Simulation summary

Cu(111) with adsorbed GaBr3 and no other surface species or termination layer, adsorbed as the whole molecule, 1.14 per square nanometre
functional: vdW-DF2
remark: at best metastable, as a reacted form is lower in r2SCAN+rVV10
shortest bond from adsorbate Ga to surface Cu: 2.64 Å